First-principles data

Within r²SCAN, CsMgCoH6 (space group P312, trigonal) is found to have an elastic shear modulus of 14.8 GPa, an elastic modulus of 38.4 GPa, a Poisson ratio (ν) of 0.30, a mass density of 3.10 g/cc, a bulk modulus of 31.4 GPa and an elastic anisotropy (universal index) of 1.8. Ru3Ge7 (space group Im-3m) was studied in r²SCAN, where its elastic shear modulus equals 30.6 GPa, its elastic modulus equals 85.9 GPa, its Poisson ratio (ν) equals 0.40, its mass density equals 8.25 g/cc, its bulk modulus equals 147 GPa and its elastic anisotropy (universal index) equals 3.4. Within r2SCAN+U, Zn2CoTa2O8 (space group C2/c, monoclinic) is found to have an elastic shear modulus of 54.9 GPa, an elastic modulus of 147 GPa, a Poisson ratio (ν) of 0.34, a mass density of 7.73 g/cc, a bulk modulus of 150 GPa and an elastic anisotropy (universal index) of 0.65. V2CrAl (space group P4/mmm, tetragonal) was studied in r²SCAN, where its elastic shear modulus equals 90.2 GPa, its elastic modulus equals 216 GPa, its Poisson ratio (ν) equals 0.20, its mass density equals 5.43 g/cc, its bulk modulus equals 120 GPa and its elastic anisotropy (universal index) equals 0.22. Within r²SCAN, Mn2AuGa (space group P4/mmm, tetragonal) is found to have an elastic shear modulus of 49.4 GPa, an elastic modulus of 128 GPa, a Poisson ratio (ν) of 0.30, a mass density of 10.1 g/cc, a bulk modulus of 106 GPa and an elastic anisotropy (universal index) of 1.1. YScGa4 (space group Immm, orthorhombic) was studied in r²SCAN, where its elastic shear modulus equals 57.2 GPa, its elastic modulus equals 139 GPa, its Poisson ratio (ν) equals 0.22, its mass density equals 5.80 g/cc, its bulk modulus equals 77.6 GPa and its elastic anisotropy (universal index) equals 0.27. Ba5Pd2Sn (space group I4/mcm, tetragonal) was studied in r²SCAN, where its elastic shear modulus equals 10.2 GPa, its elastic modulus equals 27.0 GPa, its Poisson ratio (ν) equals 0.32, its mass density equals 5.58 g/cc, its bulk modulus equals 24.9 GPa and its elastic anisotropy (universal index) equals 0.38. RhPt2Ga2 (space group P-3m1) was studied in r²SCAN, where its elastic shear modulus equals 64.7 GPa, its elastic modulus equals 174 GPa, its Poisson ratio (ν) equals 0.34, its mass density equals 13.6 g/cc, its bulk modulus equals 186 GPa and its elastic anisotropy (universal index) equals 0.06. Within r²SCAN, La3Y2Au3 (space group Immm, orthorhombic) is found to have an elastic shear modulus of 20.9 GPa, an elastic modulus of 55.9 GPa, a Poisson ratio (ν) of 0.34, a mass density of 8.69 g/cc, a bulk modulus of 57.3 GPa and an elastic anisotropy (universal index) of 0.12. Within r2SCAN+rVV10, HgZnSe2 (space group Cm, monoclinic) is found to have an elastic shear modulus of 19.7 GPa, an elastic modulus of 53.1 GPa, a Poisson ratio (ν) of 0.35, a mass density of 6.92 g/cc, a bulk modulus of 59.8 GPa and an elastic anisotropy (universal index) of 1.0. Pt8GeSi2 (space group C2/m, monoclinic) was studied in r²SCAN, where its elastic shear modulus equals 55.6 GPa, its elastic modulus equals 153 GPa, its Poisson ratio (ν) equals 0.38, its mass density equals 15.7 g/cc, its bulk modulus equals 208 GPa and its elastic anisotropy (universal index) equals 2.2. Within r²SCAN, VW2Cr (space group P4/mmm, tetragonal) is found to have an elastic shear modulus of 120 GPa, an elastic modulus of 316 GPa, a Poisson ratio (ν) of 0.31, a mass density of 13.9 g/cc, a bulk modulus of 281 GPa and an elastic anisotropy (universal index) of 0.30. Within r2SCAN+rVV10, C13H10CdFNO5 (space group P-1, triclinic) is found to have an elastic shear modulus of 6.7 GPa, an elastic modulus of 17.7 GPa, a Poisson ratio (ν) of 0.31, a mass density of 2.06 g/cc, a bulk modulus of 13.2 GPa and an elastic anisotropy (universal index) of 3.5. Pt3GaO8 (space group R-3m, rhombohedral) was studied in r2SCAN+rVV10, where its elastic shear modulus equals 43.3 GPa, its elastic modulus equals 111 GPa, its Poisson ratio (ν) equals 0.29, its mass density equals 9.37 g/cc, its bulk modulus equals 53.2 GPa and its elastic anisotropy (universal index) equals 7.8. SrIr4P3 (space group P4/mmm, tetragonal) was studied in r²SCAN, where its elastic shear modulus equals 63.9 GPa, its elastic modulus equals 167 GPa, its Poisson ratio (ν) equals 0.30, its mass density equals 11.6 g/cc, its bulk modulus equals 125 GPa and its elastic anisotropy (universal index) equals 2.8. MgAl2Se4 (space group P-42m) was studied in r2SCAN+rVV10, where its elastic shear modulus equals 22.2 GPa, its elastic modulus equals 57.4 GPa, its Poisson ratio (ν) equals 0.29, its mass density equals 3.75 g/cc, its bulk modulus equals 45.0 GPa and its elastic anisotropy (universal index) equals 1.6.